DFT results

compound & method & remark & result \\
\hline
GaSb/AlGaSb (12.5% Al) heterojunction, (001) orientation, at the in-plane lattice constant of Al$_{0.4375}$Ga$_{0.5625}$Sb & HSE06 + spin-orbit coupling & - & ΔE$_c$ (second layer relative to the first layer) 0.068 eV; ΔE$_v$ (first layer relative to the second layer) 0.066 eV; calculated E$_g$(first layer) 0.542 eV; calculated E$_g$(second layer) 0.676 eV \\
cubic LuRh$_2$(110) contact to orthorhombic GdAlO$_3$(100) & r2SCAN+rVV10 with HSE06 band edges & this method failed a lab check: a barrier's change between two metals on one substrate; 4f levels left out & n-type SBH 2.09 eV; p-type SBH 4.75 eV \\
NbAu2 on InP(001) & r2SCAN with HSE06 band edges & this method failed its lab check & n-type SBH 0.35 eV; p-type SBH 0.98 eV \\
film of Dy$_{0.9}$Al$_{0.1}$O$_{0.91}$N$_{0.39}$ on GaN & r²SCAN & a learned potential made the glass & insulator density 7.952 g/cm³; ε$_{inf}$ (insulator) 4.582 \\
EuSi2 on Si(110) & r2SCAN with HSE06 band edges & this method failed its lab check & n-type SBH 0.59 eV; p-type SBH 0.53 eV \\
cubic Si(110)/tetragonal ZnSnP$_2$(110) interface & r2SCAN+rVV10 & not checked against measurements & ΔE$_v$ (film relative to the substrate) 0.02 eV; ΔE$_c$ (film relative to the substrate) -0.52 eV \\
orthorhombic BaZnF$_4$(010)/orthorhombic Ag$_2$SO$_4$(011) interface & r2SCAN+rVV10 with HSE06 band edges & - & ΔE$_v$ (film relative to the substrate) -2.64 eV; ΔE$_c$ (film relative to the substrate) 1.36 eV \\
cubic Ir(100)/hexagonal TiB$_2$(10$\bar{1}$2) interface & r2SCAN+rVV10 & - & W$_{sep}$ 5.68 J m⁻²; shortest distance across the interface 2.13 Å; V$_{CPD}$ 2.29 eV \\